fluorinated monoclinic HfO2(-111), with 18.3 F per nm², reaction Hf* + 4 F* + N2H4(g) → Hf vacancy + HfF4(N2H4)(g) at a top Hf atom (originally bonded to 6 F; already out on the surface, 6.3 Å from its lattice site), in a rebuilt form of the surface, 1.31 nm² cell by ωB97M-V//r2SCAN+rVV10 (remark: not checked against measurements; the surface has many rebuilt forms, and lower ones may exist; the surface is metastable, as it has a lower form) => overall energy of reaction per atom etched 1.48 eV
bulk crystalline LiF (space group Fm-3m), etch reaction LiF(s) + 2 THF(g) → LiF(THF)2(g) by r2SCAN+rVV10 => overall energy of reaction per atom etched 1.35 eV
bulk crystalline CuCl2 (space group C2/m), etch reaction CuCl2(s) + Hacnac(g) → CuCl(acnac)(g) + HCl(g) (acnac = 4-iminopent-2-en-2-olate) by rev-vdW-DF2//r2SCAN+rVV10 (remark: only r2SCAN+rVV10 has a lab check's verdict) => overall energy of reaction per atom etched 1.22 eV
α-AlF3 (11-20), reaction Al* + 3 F* + 2 CO(g) → Al vacancy + AlF3(CO)2(g) at a top Al atom (originally bonded to 5 F), 1.39 nm² surface cell by HSE06-D3(BJ)//r2SCAN+rVV10 (remark: not checked against measurements) => overall energy of reaction per atom etched 2.84 eV
six-coordinated surface site of GaF3(01-12), reaction Ga* + 3 F* + 3 HCOOH(g) → Ga vacancy + Ga(HCOO)3(g) + 3 HF(g) at a top Ga atom (originally bonded to 6 F), 2.01 nm² surface cell by ωB97M-V//r2SCAN+rVV10 (remark: r2SCAN+rVV10 missed its lab check on which materials etch) => overall energy of reaction per atom etched 3.74 eV
CdF2(111), reaction Cd* + 2 F* + SiI4(g) → Cd vacancy + CdFI(g) + SiFI3(g) at a top Cd atom (originally bonded to 7 F), 1.50 nm² cell by r2SCAN+rVV10 (remark: this method missed its lab check on which materials etch) => overall energy of reaction per atom etched 2.93 eV
bulk PdCl2 (space group Pnnm), etch reaction PdCl2(s) + PEt3(g) → PdCl2(PEt3)(g) by rev-vdW-DF2//r2SCAN+rVV10 (remark: only r2SCAN+rVV10 has a lab check's verdict) => overall energy of reaction per atom etched -0.53 eV
MgF2(110) slab, reaction Mg* + 2 F* + 2 CH3COOH(g) → Mg vacancy + Mg(CH3COO)2(g) + 2 HF(g) at a top Mg atom (originally bonded to 5 F), 1.58 nm² surface cell by r2SCAN+rVV10 (remark: this method missed its lab check on which materials etch) => overall energy of reaction per atom etched 5.27 eV
MnCl2(10-14) slab, reaction Mn* + 2 Cl* + HI(g) → Mn vacancy + MnClI(g) + HCl(g) at a top Mn atom (originally bonded to 5 Cl), 1.58 nm² surface cell by r2SCAN+rVV10 (remark: this method missed its lab check on which materials etch) => overall energy of reaction per atom etched 2.70 eV
bulk crystalline ZnF2 (space group P42/mnm), etch reaction ZnF2(s) + 2 THF(g) → ZnF2(THF)2(g) by ωB97M-V//r2SCAN+rVV10 (remark: only r2SCAN+rVV10 has a lab check's verdict) => overall energy of reaction per atom etched 1.06 eV
HfF4(100), reaction Hf* + 4 F* + H2O(g) → Hf vacancy + HfF3(OH)(g) + HF(g) at a top Hf atom (originally bonded to 6 F), 1.52 nm² cell by HSE06-D3(BJ)//r2SCAN+rVV10 (remark: r2SCAN+rVV10 missed its lab check on which materials etch) => overall energy of reaction per atom etched 3.68 eV
HfF4(100) slab, reaction Hf* + 4 F* + 2 N2H4(g) → Hf vacancy + HfF4(N2H4)2(g) at a top Hf atom (originally bonded to 6 F), 1.52 nm² surface cell by rev-vdW-DF2//r2SCAN+rVV10 (remark: not checked against measurements) => overall energy of reaction per atom etched 0.62 eV
SnF4(001) slab, reaction Sn* + 4 F* + 2 CO(g) → Sn vacancy + SnF4(CO)2(g) at a top Sn atom (originally bonded to 6 F), 1.65 nm² surface cell by ωB97M-V//r2SCAN+rVV10 (remark: not checked against measurements) => overall energy of reaction per atom etched 3.83 eV
fluorinated rutile SnO2(110) slab with 9.3 surface F per nm², reaction Sn* + 4 F* + CO(g) → Sn vacancy + SnF4(CO)(g) at a top Sn atom (originally bonded to 5 O and 1 F), 1.29 nm² surface cell by HSE06-D3(BJ)//r2SCAN+rVV10 (remark: not checked against measurements; sensitive to the slab's thickness) => overall energy of reaction per atom etched 5.45 eV
bulk crystalline LaCl3 (space group P63/m), etch reaction LaCl3(s) + HCOOH(g) → LaCl2(HCOO)(g) + HCl(g) by HSE06-D3(BJ)//r2SCAN+rVV10 (remark: only r2SCAN+rVV10 has a lab check's verdict) => overall energy of reaction per atom etched 3.46 eV
bare hexagonal La2O3(0001), reaction La* + 3 HCl(g) + 2 CO(g) → La vacancy holding 3 H + LaCl3(CO)2(g) at a top La atom (originally bonded to 6 O), 1.20 nm² cell by r2SCAN+rVV10 (remark: not checked against measurements; the last uptake includes an O atom's return to its site) => overall energy of reaction per atom etched -1.95 eV